- Ga$_3$AsSb$_2$ [No. 156]: r²SCAN density of states N(E) averaged over approximately E$_F$ ± 0.2 eV 0.021 states/eV per atom, arithmetic mean of the Voigt and Reuss shear moduli 37.01 GPa, Young's modulus (Voigt–Reuss–Hill average) 91.53 GPa, stiffness matrix element C11 111.6 GPa, stiffness matrix element C12 32.90 GPa, stiffness matrix element C13 27.27 GPa